Computed values

[r2SCAN meta-GGA] InAg2Ca3 (Cmmm, orthorhombic): field gradient Vzz (Ag) = -1.28 ×10²¹ V/m², field gradient's asymmetry (Ag) = 0.61, field gradient Vzz (In) = 7.64 ×10²¹ V/m², field gradient's asymmetry (In) = 0.16, quadrupole coupling size (In) = 143 MHz, highest NQR line (In) = 23.7 MHz
[r2SCAN+rVV10] Rb2Ag2CaBr6 (C2/m): field gradient Vzz (Ca) = 1.32 ×10²¹ V/m², field gradient's asymmetry (Ca) = 0.54, quadrupole coupling size (Ca) = 1.30 MHz, highest NQR line (Ca) = 0.271 MHz
[r2SCAN meta-GGA] In4La (Imma, orthorhombic): field gradient Vzz (La) = 1.37 ×10²¹ V/m², field gradient's asymmetry (La) = 0.99, quadrupole coupling size (La) = 6.84 MHz, highest NQR line (La) = 1.31 MHz
[r2SCAN meta-GGA] InPd6Y12 (Im-3, cubic): field gradient Vzz (Y) = -2.37 ×10²¹ V/m², field gradient's asymmetry (Y) = 0.34, field gradient Vzz (Pd) = -17.9 ×10²¹ V/m², field gradient's asymmetry (Pd) = 0.79, quadrupole coupling size (Pd) = 286 MHz, highest NQR line (Pd) = 78.1 MHz
[r2SCAN meta-GGA] SnCrAgS3 (Cmcm, orthorhombic): field gradient Vzz (Ag) = -15.0 ×10²¹ V/m², field gradient's asymmetry (Ag) = 0.29, field gradient Vzz (Cr) = 4.93 ×10²¹ V/m², field gradient's asymmetry (Cr) = 0.24, quadrupole coupling size (Cr) = 17.9 MHz, highest NQR line (Cr) = 9.02 MHz
[r2SCAN+rVV10] BiIn4SnS8 (R3m): field gradient Vzz (Bi) = -5.05 ×10²¹ V/m², field gradient's asymmetry (Bi) = 0.00, quadrupole coupling size (Bi) = 51.6 MHz, highest NQR line (Bi) = 8.59 MHz, field gradient Vzz (Sn) = -3.48 ×10²¹ V/m², field gradient's asymmetry (Sn) = 0.00
[r2SCAN meta-GGA] Mg2CuAu8 (Immm): field gradient Vzz (Mg) = -1.21 ×10²¹ V/m², field gradient's asymmetry (Mg) = 0.26, quadrupole coupling size (Mg) = 5.83 MHz, highest NQR line (Mg) = 1.73 MHz, field gradient Vzz (Cu) = 1.00 ×10²¹ V/m², field gradient's asymmetry (Cu) = 0.12
[r2SCAN meta-GGA] GaSr2SbO6 (P21/c, monoclinic): field gradient Vzz (Sr) = -2.55 ×10²¹ V/m², field gradient's asymmetry (Sr) = 0.06, quadrupole coupling size (Sr) = 18.8 MHz, highest NQR line (Sr) = 3.14 MHz, field gradient Vzz (Ga) = -0.44 ×10²¹ V/m², field gradient's asymmetry (Ga) = 0.86
[r2SCAN+rVV10] BiY6P2Se3 (C2/m, monoclinic): field gradient Vzz (Bi) = 3.62 ×10²¹ V/m², field gradient's asymmetry (Bi) = 0.05, quadrupole coupling size (Bi) = 36.9 MHz, highest NQR line (Bi) = 6.15 MHz, field gradient Vzz (P) = 0.58 ×10²¹ V/m², field gradient's asymmetry (P) = 0.86
[r2SCAN+rVV10] RhLa4Te3 (P2/c, monoclinic): field gradient Vzz (Rh) = 13.1 ×10²¹ V/m², field gradient's asymmetry (Rh) = 0.04
[r2SCAN meta-GGA] SnTiCuS4 (Imma, orthorhombic): field gradient Vzz (Cu) = -0.60 ×10²¹ V/m², field gradient's asymmetry (Cu) = 1, quadrupole coupling size (Cu) = 3.21 MHz, highest NQR line (Cu) = 1.85 MHz, field gradient Vzz (Ti) = -2.87 ×10²¹ V/m², field gradient's asymmetry (Ti) = 0.38
[r2SCAN meta-GGA] TbHSe (P-6m2): field gradient Vzz (H) = -0.48 ×10²¹ V/m², field gradient's asymmetry (H) = 0.00, quadrupole coupling size (H) = 0.033 MHz, highest NQR line (H) = 0.025 MHz, field gradient Vzz (Se) = 4.46 ×10²¹ V/m², field gradient's asymmetry (Se) = 0.00